- tungsten silicide, thin (001)-oriented layer, around 12 angstroms thick, outermost silicon swapped out for arsenic: PW91 WF 5.00 eV
- Ca2AsH [P4/mmm, #123], neutral V_H, 32-atom supercell, elemental reference states: PBEsol+D3(BJ) (remark: doubtful: it includes the strain energy of another functional's geometry) defect formation enthalpy ΔHf 1.87 eV